Calculated properties

| Formula | Space group | System | Functional | Remark | Result |
|---|---|---|---|---|---|
| InGaPAs | Cm | +1.5% uniaxial strain along [010] | PET-OMAD-S (machine-learned potential) | - | cell volume per atom 24.1 Å³/atom |
| CoAgSi2 | Pmn21 | - | AM05 | doubtful: it includes the strain energy of another functional's geometry | E_f -0.07 eV/atom |